{"formula": "NaSn₂AsBr₂", "sg": "P-6m2, hexagonal", "xc": "DFT (PBEsol)", "volume [Å³/atom]": 27.5}
{"formula": "GaAlNAs", "sg": "P3m1, trigonal", "xc": "r2SCAN meta-GGA", "volume [Å³/atom]": 16.5}